[r²SCAN] Ag6Au5Bi (#65): E_form = -0.02 eV/atom
[r²SCAN] CaYNi4In2 (Pmm2): CIELAB lightness L* = 80, color coordinate a* = 3, b* (CIELAB color) = 5, C*_ab = 6
[r²SCAN] W2Mo3 (#139): avg. Im ε_inter for λ from 800 to 2500 nm = 20
[r2SCAN+U] CaLa2FeO6 (#2): electric field gradient V_zz at Ca = 2.59 ×10²¹ V/m², EFG asymmetry parameter η at the Ca site = 0.06, Ca quadrupolar coupling magnitude = 2.56 MHz, frequency of the uppermost Ca NQR line = 0.548 MHz, electric field gradient V_zz at La = 12.2 ×10²¹ V/m², EFG asymmetry parameter η at the La site = 0.03
[r²SCAN] ErNi4As2 (#136): plasma frequency = 2.90 eV, rms Fermi velocity ⟨v_F²⟩^(1/2) = 2.63 ×10⁵ m/s, ρλ = 17.2 ×10⁻¹⁶ Ω m², min. plasma freq. = 2.45 eV, Drude plasma energy (maximum over directions) = 3.64 eV, ρ_0λ along the best axis = 11.5 ×10⁻¹⁶ Ω m²
[HSE06] Ba12FeSi3S20 (Pm): calculated band gap = 0.99 eV
[r2SCAN shifted to the HSE06 gap] Cd3(BO3)(PO4) (#33): refractive index in the long-wavelength limit = 1.77, ε_inf = 3.13, index of refraction at 589 nm = 1.79, long-wavelength birefringence = 0.039, birefringence at 589 nm = 0.043, reciprocal dispersive power = 48
[r²SCAN] Sr2Ga7Sn (#115): per-atom electron population of the occupied Ga(4s) states = 1.1, occupied Ga 4s band centre relative to E_F = -6.64 eV, per-atom electron population of the occupied Ga(4p) states = 2.3, occupied Ga 4p band centre relative to E_F = -3.52 eV, per-atom electron population of the occupied Sn(5s) states = 1.3, occupied Sn 5s band centre relative to E_F = -7.64 eV